* Br + Y system (two neutral atoms in free space), lowest electronic state found, the interaction energy over the bare nuclei's repulsion: scalar-relativistic r2SCAN (remark: not checked against measurements) screening function (0.3 Å apart) 0.132, screening function (0.35 Å apart) 0.104, screening function (0.4 Å apart) 0.0823, screening function (0.45 Å apart) 0.0668, screening function (0.5 Å apart) 0.0552, screening function (0.6 Å apart) 0.0354